Simulation summary

1. RbCuCl2 in R-3m, #166: r2SCAN+rVV10 Vzz at the Rb nucleus 2.29 ×10²¹ V/m², (Vxx − Vyy)/Vzz at the Rb site 0.00, Rb quadrupolar coupling constant CQ (absolute value) 7.39 MHz, highest nuclear quadrupole resonance frequency of rubidium 3.70 MHz, Vzz at the Cu nucleus -8.70 ×10²¹ V/m², (Vxx − Vyy)/Vzz at the Cu site 0.00
2. ScFePd6 in P4/mmm, #123: r2SCAN Vzz at the Sc nucleus -0.01 ×10²¹ V/m², Vzz at the Fe nucleus -0.44 ×10²¹ V/m², (Vxx − Vyy)/Vzz at the Fe site 0.00
3. KTl2PaI8 in P2/m, #10: r2SCAN+rVV10 Vzz at the Pa nucleus -4.10 ×10²¹ V/m², (Vxx − Vyy)/Vzz at the Pa site 0.83
4. C10H12As2Cl4O2S2 in P21/c, #14: r2SCAN+rVV10 Vzz at the As nucleus -23.9 ×10²¹ V/m², (Vxx − Vyy)/Vzz at the As site 0.38, As quadrupolar coupling constant CQ (absolute value) 180 MHz, highest nuclear quadrupole resonance frequency of arsenic 91.9 MHz, Vzz at the O nucleus 16.9 ×10²¹ V/m², (Vxx − Vyy)/Vzz at the O site 0.78
5. Ba3ScTe2O9 in P-3m1, #164: r2SCAN Vzz at the Sc nucleus 1.01 ×10²¹ V/m², (Vxx − Vyy)/Vzz at the Sc site 0.00, Sc quadrupolar coupling constant CQ (absolute value) 5.37 MHz, highest nuclear quadrupole resonance frequency of scandium 1.15 MHz, Vzz at the Te nucleus -2.46 ×10²¹ V/m², (Vxx − Vyy)/Vzz at the Te site 0.00
6. Ge3SbTe6 in P21/m, #11: r2SCAN+rVV10 Vzz at the Sb nucleus -8.29 ×10²¹ V/m², (Vxx − Vyy)/Vzz at the Sb site 0.61, Sb quadrupolar coupling constant CQ (absolute value) 109 MHz, highest nuclear quadrupole resonance frequency of antimony 30.7 MHz
7. purpurite (manganic phosphate): r2SCAN+U Vzz at the Mn nucleus 1.97 ×10²¹ V/m², (Vxx − Vyy)/Vzz at the Mn site 0.96, Mn quadrupolar coupling constant CQ (absolute value) 15.7 MHz, highest nuclear quadrupole resonance frequency of manganese 4.19 MHz, Vzz at the P nucleus -0.79 ×10²¹ V/m², (Vxx − Vyy)/Vzz at the P site 0.02
8. LiTiCoH6 in F-43m, #216: r2SCAN Vzz at the Li nucleus 0.00 ×10²¹ V/m², Vzz at the Ti nucleus 0.00 ×10²¹ V/m², Vzz at the Co nucleus 0.00 ×10²¹ V/m², Vzz at the H nucleus 0.80 ×10²¹ V/m², (Vxx − Vyy)/Vzz at the H site 0.38, H quadrupolar coupling constant CQ (absolute value) 0.055 MHz
9. NiRh2Te2 in Ibam, #72: r2SCAN Vzz at the Te nucleus 6.76 ×10²¹ V/m², (Vxx − Vyy)/Vzz at the Te site 0.68
10. InVO2(SeO3)2 in Pm, #6: r2SCAN Vzz at the In nucleus 7.60 ×10²¹ V/m², (Vxx − Vyy)/Vzz at the In site 0.75, In quadrupolar coupling constant CQ (absolute value) 142 MHz, highest nuclear quadrupole resonance frequency of indium 22.5 MHz, Vzz at the V nucleus -6.71 ×10²¹ V/m², (Vxx − Vyy)/Vzz at the V site 0.69
11. C26H34Ag2N10O6 in P-1, #2: r2SCAN+rVV10 Vzz at the Ag nucleus 10.7 ×10²¹ V/m², (Vxx − Vyy)/Vzz at the Ag site 0.46
12. La3Pt3Ga in C2/m, #12: r2SCAN Vzz at the Ga nucleus 5.65 ×10²¹ V/m², (Vxx − Vyy)/Vzz at the Ga site 0.27, Ga quadrupolar coupling constant CQ (absolute value) 23.4 MHz, highest nuclear quadrupole resonance frequency of gallium 11.8 MHz
13. Y2ScRuGa3Ge2 in Amm2, #38: r2SCAN Vzz at the Ru nucleus 2.61 ×10²¹ V/m², (Vxx − Vyy)/Vzz at the Ru site 0.83, Ru quadrupolar coupling constant CQ (absolute value) 29.0 MHz, highest nuclear quadrupole resonance frequency of ruthenium 7.89 MHz, Vzz at the Ge nucleus -8.84 ×10²¹ V/m², (Vxx − Vyy)/Vzz at the Ge site 0.17
14. C20H24N2O6S2 in P-1, #2: r2SCAN+rVV10 Vzz at the N nucleus -8.22 ×10²¹ V/m², (Vxx − Vyy)/Vzz at the N site 0.46, N quadrupolar coupling constant CQ (absolute value) 4.06 MHz, highest nuclear quadrupole resonance frequency of nitrogen 3.51 MHz, Vzz at the S nucleus 5.96 ×10²¹ V/m², (Vxx − Vyy)/Vzz at the S site 0.33
15. Ta2WZn in P4/mmm, #123: r2SCAN Vzz at the Zn nucleus -0.70 ×10²¹ V/m², (Vxx − Vyy)/Vzz at the Zn site 0.00, Zn quadrupolar coupling constant CQ (absolute value) 2.08 MHz, highest nuclear quadrupole resonance frequency of zinc 0.623 MHz
16. C20H13IO2S in P-1: r2SCAN+rVV10 Vzz at the S nucleus -19.6 ×10²¹ V/m², (Vxx − Vyy)/Vzz at the S site 0.17, S quadrupolar coupling constant CQ (absolute value) 32.8 MHz, highest nuclear quadrupole resonance frequency of sulfur 16.5 MHz, Vzz at the I nucleus 110 ×10²¹ V/m², (Vxx − Vyy)/Vzz at the I site 0.04
17. Nb2MoSe6 in C2/m: r2SCAN+rVV10 Vzz at the Nb nucleus -7.25 ×10²¹ V/m², (Vxx − Vyy)/Vzz at the Nb site 0.02, Nb quadrupolar coupling constant CQ (absolute value) 56.1 MHz, highest nuclear quadrupole resonance frequency of niobium 9.35 MHz, Vzz at the Mo nucleus -10.3 ×10²¹ V/m², (Vxx − Vyy)/Vzz at the Mo site 0.48
18. Rb3PaSe8 in I-42m, #121: r2SCAN+rVV10 Vzz at the Pa nucleus -19.1 ×10²¹ V/m², (Vxx − Vyy)/Vzz at the Pa site 0.00
19. Sc2HfSe4 in Cmmm, #65: r2SCAN Vzz at the Sc nucleus -1.04 ×10²¹ V/m², (Vxx − Vyy)/Vzz at the Sc site 0.35, Sc quadrupolar coupling constant CQ (absolute value) 5.54 MHz, highest nuclear quadrupole resonance frequency of scandium 1.17 MHz, Vzz at the Hf nucleus -4.73 ×10²¹ V/m², (Vxx − Vyy)/Vzz at the Hf site 0.14
20. barium tetragermanate (BaGe4O9) in P321, #150: r2SCAN Vzz at the Ba nucleus 15.8 ×10²¹ V/m², (Vxx − Vyy)/Vzz at the Ba site 0.60, Ba quadrupolar coupling constant CQ (absolute value) 89.9 MHz, highest nuclear quadrupole resonance frequency of barium 47.6 MHz
21. cesium arsenic bromide (Cs3As2Br9) in P-3m1, #164: r2SCAN+rVV10 Vzz at the As nucleus -3.01 ×10²¹ V/m², (Vxx − Vyy)/Vzz at the As site 0.00, As quadrupolar coupling constant CQ (absolute value) 22.7 MHz, highest nuclear quadrupole resonance frequency of arsenic 11.3 MHz
22. C20H44N4NiO4P2S4 in P-1, #2: r2SCAN+rVV10 Vzz at the Ni nucleus -19.1 ×10²¹ V/m², (Vxx − Vyy)/Vzz at the Ni site 0.22, Ni quadrupolar coupling constant CQ (absolute value) 74.7 MHz, highest nuclear quadrupole resonance frequency of nickel 37.7 MHz, Vzz at the P nucleus -3.22 ×10²¹ V/m², (Vxx − Vyy)/Vzz at the P site 0.11
23. PbZnTi2O6 in C2/c, #15: r2SCAN Vzz at the Pb nucleus 20.2 ×10²¹ V/m², (Vxx − Vyy)/Vzz at the Pb site 0.49, Vzz at the Zn nucleus -4.98 ×10²¹ V/m², (Vxx − Vyy)/Vzz at the Zn site 0.86, Zn quadrupolar coupling constant CQ (absolute value) 14.7 MHz, highest nuclear quadrupole resonance frequency of zinc 3.97 MHz
24. RbBaRhH6 in F-43m, #216: r2SCAN Vzz at the Rb nucleus 0.00 ×10²¹ V/m², Vzz at the Ba nucleus 0.00 ×10²¹ V/m², Vzz at the Rh nucleus 0.00 ×10²¹ V/m², Vzz at the H nucleus 1.00 ×10²¹ V/m², (Vxx − Vyy)/Vzz at the H site 0.07, H quadrupolar coupling constant CQ (absolute value) 0.069 MHz